First-principles data

| crystal | symmetry | case | method | result |
|---|---|---|---|---|
| Ge2MnTe4 | R3m | ultrathin sheet, 1-layer | rev-vdW-DF2 | mean distance to the nearest neighbour 2.742 Å; height between the outermost atoms 10.65 Å; lattice constant a 3.980 Å |
| GaAl2As3 (gallium aluminum arsenide) | I-4m2 | (1 0 0) facet, 4.0 Å slab | DFT-PBEsol | mean distance to the nearest neighbour 2.404 Å; distance between the film's outermost nuclei 2.864 Å; shortest distance between two atoms 2.398 Å |
| CHfN2Ti2 (0 1 0) | Imm2 | 4.3 Å slab | DFT-PBEsol | mean distance to the nearest neighbour 2.089 Å; distance between the film's outermost nuclei 2.350 Å; shortest distance between two atoms 2.060 Å |
| yttrium niobate (0 0 1) | P2/c | 5.3 Å slab | DFT-PBE | mean distance to the nearest neighbour 1.933 Å; distance between the film's outermost nuclei 4.598 Å; shortest distance between two atoms 1.840 Å |
| MoS2Se2Te2W2 | - | ultrathin sheet | DFT-r2SCAN | mean distance to the nearest neighbour 2.501 Å; height between the outermost atoms 3.947 Å; lattice constant a 3.349 Å; lattice constant b 17.24 Å; mean distance from S to its 3 nearest neighbours 2.406 Å; mean distance from Te to its 3 nearest neighbours 2.729 Å |
| Ga4AlP5 | I-4m2 | (100) surface, 3.9 Å film | DFT-PBE | mean distance to the nearest neighbour 2.305 Å; distance between the film's outermost nuclei 2.680 Å; shortest distance between two atoms 2.303 Å |
| CHfNNb (11-20) | R3m | 6.4 Å slab | DFT-PBE | mean distance to the nearest neighbour 2.117 Å; distance between the film's outermost nuclei 4.795 Å; shortest distance between two atoms 2.068 Å |
| Sb4Se3Te3 (0 1 0) | Cm | 6.2 Å slab | DFT (LDA) | mean distance to the nearest neighbour 2.688 Å; distance between the film's outermost nuclei 5.825 Å; shortest distance between two atoms 2.500 Å |
| intermetallic GaAl (1 0 0) | C2/m | 18.9 Å slab | DFT-PBEsol | mean distance to the nearest neighbour 2.832 Å; distance between the film's outermost nuclei 16.85 Å; shortest distance between two atoms 2.829 Å |
| V2RhCoGe2 | Pmn21 | (100) surface, 7.4 Å film | DFT-PBEsol | mean distance to the nearest neighbour 2.320 Å; distance between the film's outermost nuclei 6.571 Å; shortest distance between two atoms 2.242 Å |
| monoclinic copper(II) fluoride (0 0 1) | - | 7.0 Å slab | DFT-PBE | mean distance to the nearest neighbour 1.881 Å; distance between the film's outermost nuclei 6.715 Å; shortest distance between two atoms 1.867 Å |
| Hg2S2SeZn (11-20) | P3m1 | 4.2 Å slab | DFT-PBE | mean distance to the nearest neighbour 2.420 Å; distance between the film's outermost nuclei 2.781 Å; shortest distance between two atoms 2.270 Å |